Within HSE06 hybrid DFT, zinc-blende GaP in F-43m is found to have a computed band gap of 2.27 eV. In experiments on it, the band gap is 2.26 eV (cubic, 300 K).
Ga5As3Sb2 in I-4m2 (on the lattice of In5As3Sb2) was studied in DFT-LDA, where its computed band gap equals 0.00 eV. In the lab, GaAs0.6Sb0.4 (alloy, F-43m) shows a band gap of 0.95 eV (298 K, E0 transition; flash-evaporated films and bulk samples, optical measurement).
RuCuGaAl in F-43m (on the lattice of RuPdGaAl) was studied in HSE06 hybrid DFT, where its computed band gap equals 0.00 eV.
Within r2SCAN meta-GGA, ZrO₂ (zirconia) in P4₂/nmc, no. 137 (strained +3% in shear between [100] and [001]) is found to have a computed band gap of 4.58 eV. Experimentally, unstrained ZrO2 (tetragonal, P42/nmc) has a band gap of 5.8 eV.
Within HSE06 hybrid DFT, Na2ZnSiS2Se2 in Fmm2 (+1.2% biaxial strain in the (010) plane) is found to have a computed band gap of 2.12 eV.
Within HSEsol, Si2SnGe in Cc (+2% uniaxial strain along [001]) is found to have a computed band gap of 0.91 eV.
MnSnNi₁₀ in C2/m, no. 12 was studied in HSE06 hybrid DFT (remark: doubtful: the cell isn't fully relaxed), where its computed band gap equals 0.00 eV.
Within r2SCAN meta-GGA, GaAl₄BAs₆ in Cm, no. 8 (lattice fixed to that of GaAl₄BP₆) is found to have a computed band gap of 0.99 eV.
Within HSE06 hybrid DFT, Al2TaC3 in P-3m1 (+2% biaxial strain in the (10-10) plane) is found to have a computed band gap of 0.00 eV.
Within r2SCAN+rVV10, Zr₂MoSe₃Te₃ in P3m1, no. 156 is found to have a computed band gap of 0.00 eV.
SrPb₃Se₄ in Cmmm, no. 65 was studied in optB88-vdW, where its computed band gap equals 0.83 eV.
Within HSE06 hybrid DFT, MgYCuAs₂ in Cm, no. 8 is found to have a computed band gap of 0.86 eV.
Within r2SCAN+SOC, BaRh₂Sn in R3̄m, no. 166 (uniaxially strained by +0.75% along [0001]) is found to have a computed band gap of 0.00 eV.
Within TPSS, ZrNiCu4 in F-43m is found to have a computed band gap of 0.00 eV.
Within optB88-vdW, TaNb₃Sn₂ in Amm2, no. 38 is found to have a computed band gap of 0.00 eV.
Hf₃Ge₃N₈ in R3̄m, no. 166 ((112̄0) biaxial strain, ε_∥ = +3%, ε_⊥ = 0) was studied in WC, where its computed band gap equals 1.17 eV.